DFT results

Crystal	System	Functional	Remark	Result
(101) surface of α-cristobalite SiO2 with 4.9 F/nm²	ligand transfer F* + Al(C2H5)3 → C2H5* + AlF(C2H5)2, which hands C2H5 to a top Si atom (originally bonded to 3 O and 1 F), 1.63 nm² cell	r2SCAN+rVV10	-	zero-point correction to the activation barrier from the adsorbed state 0.02 eV; ZPE(TS) − ZPE(separated reactants) 0.05 eV; ZPE contribution to the adsorption energy of the unreacted adsorbed state 0.03 eV; zero-point contribution to the reaction energy with reactants and products both at infinite separation 0.03 eV
TiN(111) with a full monolayer of NH in the next-layer N positions	reaction N-TiI3* + NH3 → N-TiI2(NH2)* + HI (co-reactant's ligand exchange; following N-H* + TiI4 → N-TiI3* + HI; the grafted Ti is bonded to one N and two NH of the surface), 0.93 nm² cell	r2SCAN+rVV10	the reference surface isn't in its lowest form	zero-point energy correction to the activation energy from the adsorbed state -0.19 eV; zero-point correction to E_TS, with the separated reactants as the zero of energy -0.11 eV; change in the pre-reaction adsorption energy on including ZPE 0.08 eV; ΔE_ZPE of the overall reaction, from separated reactants to separated products -0.10 eV